DFT results

Calculations on InAl5 (C2/m) with DFT (PBE) yield a shortest interatomic distance of 2.864 Å.
Calculations on TaNbC2 (C2/m) with DFT (PBE) yield a shortest interatomic distance of 2.218 Å.
With DFT (PBE), we obtain for Cu3In2AlO6 (C2/m) a shortest interatomic distance of 1.848 Å.
Calculations on ZrTiO4 (C2/m) with DFT (PBEsol) yield a shortest interatomic distance of 1.758 Å.
Calculations on AgCuF4 (P2_1/c) with DFT-LDA yield a shortest interatomic distance of 1.837 Å.
Calculations on ordered Hf0.5Ti0.5O2 (Pc) with DFT (PBEsol) yield a shortest interatomic distance of 1.833 Å.
Calculations on BaAsBr (Cc) with DFT (PBEsol) yield a shortest interatomic distance of 2.741 Å.
Calculations on Ag4GeCS6 (Cm) with DFT (PBE) yield a shortest interatomic distance of 1.711 Å.